Simulation summary

HSE gives KMgBO₃ (#198) an electronic permittivity of 2.33, a refractive index of 1.53, a birefringence of 0.000, a reflectance below the gap of 0.043 and an electronic polarisability of 5.79 Å³ per formula unit.
r²SCAN gives Na₃RhCl₆ (#163) an electronic permittivity of 2.98, an ionic permittivity of 2.37, a refractive index of 1.72, a birefringence of 0.035, a reflectance below the gap of 0.071 and an electronic polarisability of 22.7 Å³ per formula unit.
HSE gives Nd₂NiMnO₆ (#14) an electronic permittivity of 5.59, a refractive index of 2.36, a birefringence of 0.032, a reflectance below the gap of 0.164 and an electronic polarisability of 16.5 Å³ per formula unit.
HSE predicts that Ca₄CuP₃ (#194) has an electronic permittivity of 7.63, a refractive index of 2.76, a birefringence of 0.082, a reflectance below the gap of 0.219 and an electronic polarisability of 30.7 Å³ per formula unit.
r²SCAN predicts that K₂Sn(NH₂)₆ (#148) has an electronic permittivity of 2.60, an ionic permittivity of 2.28, a refractive index of 1.61, a birefringence of 0.030, a reflectance below the gap of 0.055 and an electronic polarisability of 19.1 Å³ per formula unit.
r²SCAN predicts that BaHgO₂ (#166) has an electronic permittivity of 3.43, an ionic permittivity of 4.47, a refractive index of 1.85, a birefringence of 0.271, a reflectance below the gap of 0.089 and an electronic polarisability of 10.2 Å³ per formula unit.
r²SCAN and r²SCAN+rVV10 gives V₂O₅ (#12) an electronic permittivity of 5.29, an ionic permittivity of 12.2, a refractive index of 2.30, a birefringence of 0.485, a reflectance below the gap of 0.155 and an electronic polarisability of 12.1 Å³ per formula unit. In the lab, V2O5 (Pmmn) shows an electronic permittivity of 4 and a refractive index of 2.42.
HSE gives ZnRhTeO₆ (#163) an electronic permittivity of 6.00, a refractive index of 2.45, a birefringence of 0.595, a reflectance below the gap of 0.176 and an electronic polarisability of 14.9 Å³ per formula unit.
r²SCAN and HSE06 gives Ca₂CuF₈ (#12) an electronic permittivity of 2.97, an ionic permittivity of 4.06, a refractive index of 1.72, a birefringence of 0.148, a reflectance below the gap of 0.070 and an electronic polarisability of 13.4 Å³ per formula unit.
HSE predicts that SrHfO3 (R-3c) has an electronic permittivity of 3.88, a refractive index of 1.97, a birefringence of 0.023, a reflectance below the gap of 0.107 and an electronic polarisability of 8.01 Å³ per formula unit.
r²SCAN gives Sr₂(NO₃)(OH)₃ (#189) an electronic permittivity of 2.70, an ionic permittivity of 5.41, a refractive index of 1.64, a birefringence of 0.080, a reflectance below the gap of 0.059 and an electronic polarisability of 11.6 Å³ per formula unit.
r²SCAN and HSE06 gives Sr₃Cu₂O₄F₂ (#139) an electronic permittivity of 3.81, an ionic permittivity of 19.2, a refractive index of 1.95, a birefringence of 0.310, a reflectance below the gap of 0.104 and an electronic polarisability of 17.5 Å³ per formula unit.
r²SCAN predicts that Sr2LaTa3O11 (Immm) (remark: has imaginary modes) has an electronic permittivity of 4.18, a refractive index of 2.04, a birefringence of 0.096, a reflectance below the gap of 0.118, an electronic polarisability of 29.9 Å³ per formula unit and a highest polar longitudinal frequency of 845 cm-1.
PBEsol+U gives LaBiRu₂O₇ (#74) (remark: has imaginary modes) an electronic permittivity of 10.0, a refractive index of 3.16, a birefringence of 0.332, a reflectance below the gap of 0.270, an electronic polarisability of 25.0 Å³ per formula unit and a highest polar longitudinal frequency of 625 cm-1.
HSE gives CuZrF6·4H2O (P21/c) an electronic permittivity of 2.17, a refractive index of 1.47, a birefringence of 0.045, a reflectance below the gap of 0.037 and an electronic polarisability of 13.1 Å³ per formula unit.
r²SCAN gives Ca₂HfO₄ (#61) an electronic permittivity of 3.72, an ionic permittivity of 14.2, a refractive index of 1.93, a birefringence of 0.016, a reflectance below the gap of 0.101 and an electronic polarisability of 10.9 Å³ per formula unit.
r²SCAN and PBEsol+U predicts that GaCr₃HfSe₈ (#160) has an electronic permittivity of 12.2, an ionic permittivity of 3.13, a refractive index of 3.49, a birefringence of 0.173, a reflectance below the gap of 0.308 and an electronic polarisability of 55.3 Å³ per formula unit.
HSE gives Li8PtO6 (R-3) an electronic permittivity of 3.54, a refractive index of 1.88, a birefringence of 0.020, a reflectance below the gap of 0.094 and an electronic polarisability of 13.7 Å³ per formula unit.
r²SCAN predicts that Ga₃PSe₃ (#31) has an electronic permittivity of 7.50, an ionic permittivity of 3.11, a refractive index of 2.74, a birefringence of 0.026, a reflectance below the gap of 0.216 and an electronic polarisability of 27.1 Å³ per formula unit.
r²SCAN gives Cu₂CdSiTeS₃ (#8) an electronic permittivity of 7.74, an ionic permittivity of 2.87, a refractive index of 2.78, a birefringence of 0.107, a reflectance below the gap of 0.222 and an electronic polarisability of 27.9 Å³ per formula unit.
HSE predicts that KTh2V3O12 (C2/c) has an electronic permittivity of 3.78, a refractive index of 1.94, a birefringence of 0.123, a reflectance below the gap of 0.103 and an electronic polarisability of 30.2 Å³ per formula unit.
HSE predicts that CaMg₂Se₃ (#71) has an electronic permittivity of 5.60, a refractive index of 2.37, a birefringence of 0.012, a reflectance below the gap of 0.165 and an electronic polarisability of 19.5 Å³ per formula unit.
HSE gives Sr3Fe3TaSi2O14 (P321) an electronic permittivity of 3.49, a refractive index of 1.87, a birefringence of 0.078, a reflectance below the gap of 0.092 and an electronic polarisability of 33.5 Å³ per formula unit.
HSE gives Rb₂SnAs₂ (#72) an electronic permittivity of 5.72, a refractive index of 2.39, a birefringence of 0.559, a reflectance below the gap of 0.168 and an electronic polarisability of 26.2 Å³ per formula unit.